polar Pca2₁ phase of ZrO$_2$ with 12.5 cat.% Te, zero stress, one Zr$_{28}$Te$_4$O$_{64}$ SQS supercell, coherent switching, oxygen moving across the cation planes, Pbcm pathway | DFT (r2SCAN) (remark: not checked against measurements) | polarization reversal barrier: 160.6 meV per formula unit | ΔE between final and initial polarization states, E$_{final}$ − E$_{initial}$, with dopants kept on their original sites: -1.4 meV per formula unit | ½ΔP on switching, c-axis component: 75.2 μC/cm²